Simulation summary

DFT-HSE06 gives a neutral Pd vacancy (site 3 of 5) in WPd12Sn3 (P4/mmm) (32-atom cell) a density of states within about 0.4 eV of the Fermi level of 0.406 states/eV per atom.
DFT-HSE06 gives a neutral In vacancy ($\mathrm{V_{In}}$) (next to 12 Sr) in Sr$_7$In$_3$O$_2$ (P2/m, monoclinic) (vs. pure elements, 24 atoms/cell) (remark: doubtful: it includes the strain energy of another functional's geometry) a defect formation energy of 2.52 eV.
As measured, bulk Li2IrSi3 (phase not stated) has a band gap of 0 eV (a metal, no gap). DFT-HSE06 gives a (10$\bar{1}$0)-oriented Li$_2$IrSi$_3$ surface (P6$_3$/mmc, hexagonal) (slab thickness = 4.3 Å) a calculated band gap of 0.00 eV.
DFT-HSE06 predicts that a Re dopant on a Ge site ($\mathrm{Re_{Ge}}$) (site 2 of 2) in α-germanium(IV) nitride (on 1 of 12 sublattice sites) (remark: doubtful: two programs disagree under PBEsol) has a substitution energy of 3.11 eV.